1. fluorinated α-Al2O3(0001), with 15.3 F per nm², ligand transfer F* + AlCl(CH3)2 → CH3* + AlFCl(CH3), which hands CH3 to a top Al atom (originally bonded to 3 O and 3 F; already with 2 CH3 in place of as many F), 1.37 nm² cell: rev-vdW-DF2//r2SCAN+rVV10 (remark: r2SCAN+rVV10 missed its lab check on barriers; a higher saddle may lie on the way; a lower path may exist; a surface atom is also pulled from its site; other bonds change too) activation energy E_a, referenced to the adsorbed state 0.88 eV, E_TS relative to the separated reactants 0.46 eV, E_a,rev (from an intermediate) 0.41 eV, overall activation barrier including product desorption (maximum energy increase from any state to a subsequent one) 1.70 eV
2. vitreous ZrSiO4, reaction Si-O + NH3 → Si-NH2 + H-O of one molecule with one Si-O bond, at one 1.64 Å bond picked for a low transition state, with the attacked Si bonded to 4 O, and the leaving O to 1 Si and 2 Zr at angles of 100° and 137° to the bond: r2SCAN on r2SCAN+rVV10 geometries (remark: barely checked against measurements; a learned potential made the glass; other bonds change too; probably about 0.2 eV too low, to judge by coupled cluster on molecules; the search is unsure in glasses with a metal; includes the molecule's move from another atom, where it may react more easily) activation energy relative to the molecule's lowest-energy state next to the bond 1.20 eV
3. fluorinated (-111) surface of monoclinic ZrO2 with 18.0 F atoms per nm², ligand transfer F* + NbCl5 → Cl* + NbFCl4, which hands Cl to a top Zr atom (originally bonded to 5 F and 3 O), 1.33 nm² cell: r2SCAN+rVV10 (remark: this method missed its lab check on barriers; a higher saddle may lie on the way; the starting site has a lower form; the surface is metastable, as it has a lower form) activation energy E_a, referenced to the adsorbed state 0.51 eV, E_TS relative to the separated reactants -0.30 eV, E_a,rev (from the adsorbed products) 0.02 eV
4. H-covered Ge(111) with one adatom bound to each topmost Ge, etch step (*Ge)SiCl3 + HCl(g) → *GeH + SiCl4(g) (HCl breaking the last Si-Ge back bond), 1.25 nm² cell: HSE06-D3(BJ)//r2SCAN+rVV10 (remark: r2SCAN+rVV10 missed its lab check on barriers) forward barrier from the adsorbed state 2.10 eV, E_TS (relative to separated reactants) 1.86 eV, reverse barrier height measured from the adsorbed product state 2.28 eV, overall E_a (max. rise from any state to a later one, incl. desorption) 2.10 eV
5. alpha-AlF3 (01-12), 6-fold coordinated site, ligand transfer F* + AlH(CH3)2 → H* + AlF(CH3)2, which hands H to a top Al atom (originally bonded to 6 F), 1.92 nm² cell: HSE06-D3(BJ)//r2SCAN+rVV10 (remark: r2SCAN+rVV10 missed its lab check on barriers; a higher saddle may lie on the way; a lower path may exist) barrier height measured from the initial state of the reaction path 1.06 eV, E_TS relative to the separated reactants -0.67 eV, E_a,rev (from the adsorbed products) 2.09 eV, overall activation barrier including product desorption (maximum energy increase from any state to a subsequent one) 2.74 eV
6. InP(110) surface, no adsorbates or surface termination groups, reaction AlMe3 → AlMe2* + Me* (dissociative adsorption), 1.47 nm² cell: ωB97M-V//r2SCAN+rVV10 (remark: r2SCAN+rVV10 missed its lab check on barriers) E_a (relative to the adsorbed state) 0.34 eV, TS energy vs. separated reactants -1.05 eV, reverse activation energy 0.35 eV
7. OH-terminated α-quartz SiO2(0001) (geminal silanols, 9.7 OH/nm²), etch step (*O)SiF3 + CH3F(g) → *OCH3 + SiF4(g) (CH3F breaking the last Si-O back bond; once the site has reacted with 1 HF), 1.44 nm² cell: r2SCAN+rVV10 (remark: this method missed its lab check on barriers; other bonds change too) forward barrier from the adsorbed state 3.90 eV, E_TS (relative to separated reactants) 3.48 eV, reverse barrier height measured from the adsorbed product state 3.40 eV
8. a-Si:H with C_H = 10 at.% (simulation cell: H12Si108), reaction Si-Si + HCl → Si-Cl + H-Si of one molecule with one Si-Si bond, mean over 2 typical bonds: r2SCAN on r2SCAN+rVV10 geometries (remark: barely checked against measurements; a learned potential made the glass; probably about 0.2 eV too low, to judge by coupled cluster on molecules; many such bonds gave no path; the molecule may have easier ways to react; at some sites the attacked bond doesn't fully break) activation energy relative to the molecule's lowest-energy state next to the bond 0.20 eV
9. (0001)-oriented beta-Si3N4 with surface concentrations of 6.0 NH2/nm2 and 6.0 NH/nm2, reaction N-Si(SiCl3)(NH2)2* + NH3 → N-Si(NH2)3* + SiHCl3 (co-reactant's ligand exchange; following N-H* + Si2Cl6 → N-Si(SiCl3)Cl2* + HCl and then N-Si(SiCl3)Cl2* + NH3 → N-Si(SiCl3)Cl(NH2)* + HCl and then N-Si(SiCl3)Cl(NH2)* + NH3 → N-Si(SiCl3)(NH2)2* + HCl; the grafted Si is bonded to one NH of the surface; SiCl3 = trichlorosilyl), 1.50 nm² cell: rev-vdW-DF2//r2SCAN+rVV10 (remark: r2SCAN+rVV10 missed its lab check on barriers) forward barrier from the adsorbed state 0.58 eV, energy of the transition state with respect to the infinitely separated reactants 0.17 eV, E_a,rev (from adsorbed products) 0.99 eV, overall E_a (max. rise from any state to a later state, incl. desorption) 0.60 eV
10. pristine Pt(111) surface, reaction BCl3 → BCl2* + Cl* (dissociative adsorption), 1.07 nm² cell: RPBE//r2SCAN+rVV10 (remark: r2SCAN+rVV10 missed its lab check on barriers; its electronic state is in doubt) E_a (relative to the adsorbed state) 0.00 eV, TS energy vs. separated reactants 0.37 eV, reverse activation energy 0.13 eV, overall barrier height, largest energy difference between any state and a later, higher one 0.38 eV
11. uncovered GaAs (110) crystal face, etch step *AsH + HCl(g) → Cl (on 1 Ga) + *AsH-H (HCl splitting its H-Cl bond; once the site has reacted with 1 HCl), 1.35 nm² cell: rev-vdW-DF2//r2SCAN+rVV10 (remark: not checked against measurements; a barrierless path may exist) forward barrier from the adsorbed state 0.79 eV, E_TS (relative to separated reactants) 0.12 eV, reverse activation energy 0.50 eV
12. otherwise clean Ge(001)-(2×1) surface, reaction H* + H* → H2(g) (recombinative desorption) at facing atoms of two dimer rows (Ge-H and Sn-H), 2.56 nm² cell: r2SCAN+rVV10 (remark: this method missed its lab check on barriers) activation energy 1.50 eV, activation energy of the reverse reaction starting from the adsorbed products 1.02 eV
13. Si(100)-(2×1) fully terminated by H–Si–Si–OH dimers, all oriented the same way along the row, reaction O-H* + O-SiH2(NEt2)* → (O)2SiH2* + HNEt2 (later ligand exchange; following O-H* + SiH2(NEt2)2 → O-SiH2(NEt2)* + HNEt2; the grafted Si is bonded to one O of the surface), 1.18 nm² cell: HSE06-D3(BJ)//r2SCAN+rVV10 (remark: r2SCAN+rVV10 missed its lab check on barriers; may be largely strain) activation energy 0.87 eV, E_a,rev (from adsorbed products) 0.99 eV
14. pristine Co(0001) surface, reaction WCl5 → WCl4* + Cl* (dissociative adsorption), 0.84 nm² cell: RPBE//r2SCAN+rVV10 (remark: r2SCAN+rVV10 missed its lab check on barriers; its electronic state is in doubt) E_a (relative to the adsorbed state) 0.12 eV, reverse activation energy 0.17 eV
15. bixbyite-structure Y2O3(111) surface hydroxylated with 3.1 bridge-bonded OH per nm², reaction O-H* + WF6 → O-WF5* + HF (first ligand exchange), 1.94 nm² cell: ωB97M-V//r2SCAN+rVV10 (remark: r2SCAN+rVV10 missed its lab check on barriers; a higher saddle may lie on the way; a more strongly bound state lies off this path; other bonds change too) E_a (relative to the adsorbed state) 1.76 eV
16. bare GaSb(110), etch step CH3Cl(g) → CH3 (on 1 Sb) + Cl (on 1 Ga) (CH3Cl breaking its C-Cl bond), 1.58 nm² cell: rev-vdW-DF2//r2SCAN+rVV10 (remark: not checked against measurements) forward barrier from the adsorbed state 0.49 eV, E_TS (relative to separated reactants) 0.07 eV, reverse activation energy 1.37 eV, ΔE‡_overall (maximum of E_j − E_i with state j after state i) 0.49 eV